Simulation summary

DFT-LDA predicts that orthorhombic Sr3ZnO4 (Cmmm) (remark: doubtful) has a harmonic mean of the directional hole effective masses of 0.839 m_e.

GGA-PBEsol predicts that β-strontium cyanamide (at 6 GPa) has a harmonic mean of the directional hole effective masses of 0.787 m_e.

vdW-DF3-opt1 predicts that tetragonal Ba2YAgO4 (P4/mmm) has a harmonic mean of the directional hole effective masses of 0.807 m_e, a C11 of 172.3 GPa, a C12 of 33.64 GPa, a C13 of 32.30 GPa and a C33 of 206.0 GPa.

TASK gives trigonal Cs3H2F (P-3m1) (remark: doubtful) a harmonic mean of the directional hole effective masses of 2.144 m_e.

TASK predicts that trigonal Hf2PtS6 (P-3m1) has a harmonic mean of the directional hole effective masses of 1.232 m_e.

WC predicts that Hf2N2Se (Immm) has a harmonic mean of the directional hole effective masses of 0.279 m_e.

GGA-PBEsol gives rhombohedral Ga3BP4 (R3m) a harmonic mean of the directional hole effective masses of 0.230 m_e, an isotropic shear modulus μ (Hill approximation) of 59.96 GPa, an E_VRH of 148.8 GPa, a C11 of 173.6 GPa and a C12 of 54.77 GPa.

r²SCAN gives Rb3LuBrCl5 (P1) (remark: doubtful) a harmonic mean of the directional hole effective masses of 4.977 m_e.